Simulation summary

[HSE06 fit to orders, Monte Carlo] SrFeSbO5 (space group C2/c) (remark: classical, and 58 K with the quantum factor): Néel point from a fit to magnetic orders with the HSE06 hybrid functional = 41 K
[DFT-r2SCAN] NbCoSi (space group No. 62): compression modulus = 235 GPa